## α-cristobalite SiO2(101) with 2.4 OSiMe3 and 2.4 OH per nm², C atom (in a molecule with no bond to the surface; bonded to 3 H and C; one of 6 alike) of intact adsorbed Mo(NtBu)2(NMe2)2, coverage 0.61 per nm²
HSE06 ΔSCF on r2SCAN+rVV10 geometries results
remark: not checked against measurements; one of several forms of this termination
core-level C 1s binding-energy shift (relative to C bonded to 3 H and C in gaseous Mo(NtBu)2(NMe2)2): -0.60 eV

## bare Rh(111) surface, C atom (bonded to 2 H and 2 C; one of 2 alike) of intact adsorbed Ru(EtCp)2, coverage 1.01 per nm²
RPBE ΔSCF on r2SCAN+rVV10 geometries results
remark: not checked against measurements; partly dissociated, with a bond stretched by over 18%
core-level C 1s binding-energy shift (relative to C bonded to 2 H and 2 C in gaseous Ru(EtCp)2, after adding the adsorbate-free surface's work function): -0.58 eV